Simulation summary

surface-hydroxylated m-HfO₂(1̄11) (2.3 OH_t and 2.3 OH_br per nm²), N atom (in C8H21HfN2O; bonded to 2 C and Hf) of the adsorbed product of the step O-Hf(NEt2)3* + H2O → O-Hf(NEt2)2(OH)* + HNEt2 (earlier: Hf(NEt2)4 binds at O-H and loses NEt2 as HNEt2), adsorbate coverage of 0.76 per nm²
functional: PBEsol ΔSCF on r2SCAN+rVV10 geometries
remark: not checked against measurements; the product may have lower forms
core-level N 1s binding-energy shift (relative to N bonded to 2 C and Hf in gaseous Hf(NEt2)4): 0.09 eV

one Pt adatom on unpassivated Ge(100) with buckled Ge–Ge dimers in a p(2×2) arrangement, incl. any reaction with the surface
functional: HSE06+D3(BJ)//r2SCAN+rVV10
remark: the same calculation in r2SCAN+rVV10 missed its lab check; an atom lies within the surface; it reacts with the surface, and a lower structure may well be missing
binding energy against the free atom (positive if bound): 4.89 eV

RP Ca₃Ti₂O₇, stress-free, space group Cmc21, the ideal Ruddlesden-Popper cell's axes a ≤ b, single domain at 0 K and fixed strain
functional: DFT-PBEsol
remark: the same calculation in r2SCAN+rVV10 missed its lab check; the cell is polar, so this may be a frozen ferroelectric's response
lowest principal static permittivity: 26.6
middle principal static permittivity: 83.0
highest principal static permittivity: 98.1

gaseous CHF2CF2⁺, singlet, cation of: 1,1,2,2-tetrafluoroethyl radical
functional: ωB97X-D3(BJ)
least positive Hirshfeld charge on one F atom: -0.01 e
most positive Hirshfeld charge on one F atom: 0.14 e
Hirshfeld charge on the C atom that bears no H: 0.43 e
Hirshfeld charge on the CH group: 0.32 e

clean (0001) surface of ruthenium, band of the symmetric Ru-N stretch of NH2 bonded to two Ru (mixed with the skeletal bend at Ru bonded to N and 9 Ru; one mode per cell) at the reacting site after the step NH3 → NH2* + H* (NH3 dissociates at a bond to H), 1.0 nm² supercell
functional: rev-vdW-DF2
remark: the product may have lower forms
mean length of the stretching bonds: 2.106 Å

polar o-phase (Pca21) Hf₀.₅Zr₀.₅O₂ (110) film with 8 layers of metal ions and vacuum on both sides, polarization along c, alternating Hf/Zr cation planes, biaxially strained by -3%, bare surfaces
functional: r2SCAN+rVV10
remark: not checked against measurements; it may have no barrier to the lower form; only metastable
mean cation Bader charge in cation layer 1 (counted from the surface, mean of both faces): 2.58 e
mean cation Bader charge in cation layer 2 (counted from the surface, mean of both faces): 2.64 e
mean cation Bader charge in cation layer 3 (counted from the surface, mean of both faces): 2.66 e
mean cation Bader charge in cation layer 4 (counted from the surface, mean of both faces): 2.66 e

substrate-free 1L-GaS with one adsorbed Ti atom
functional: DFT-HSE06
remark: such sites, shapes and spins missed their lab check
height of the Ti atom above the sheet's outer atomic plane (charge +1): 1.47 Å
Bader charge of the Ti atom (charge +1): 1.06 e
net spin moment (charge 0): 0.0 μB
distance from the Ti atom to its nearest neighbour, S (charge 0): 2.17 Å
Bader charge of the Ti atom (charge 0): 1.39 e
net spin moment (charge -1): 1 μB

HfSi2 (space group Cmcm), Si vacancy
functional: DFT-PBEsol
remark: the same calculation in r2SCAN missed its lab check on diffusion in compounds
effective formation energy (stoichiometric crystal at 300 °C): 0.83 eV